First-principles data

According to r2SCAN+rVV10, dicarbonyl(cyclopentadienyl)(ethyl)ruthenium adsorbed on clean (0001) surface of cobalt (0.84 nm² cell) has a minimum interatomic distance between C of the adsorbed molecule and Co of the substrate surface of 1.84 angstrom, a minimum interatomic distance between Ru of the adsorbed molecule and Co of the substrate surface of 2.67 angstrom, a minimum interatomic distance between O of the adsorbed molecule and Co of the substrate surface of 2.10 angstrom, a maximum C-O bond strain in the molecule on adsorption of 9 % and a q_Bader of the adsorbed molecule of -1.07 e.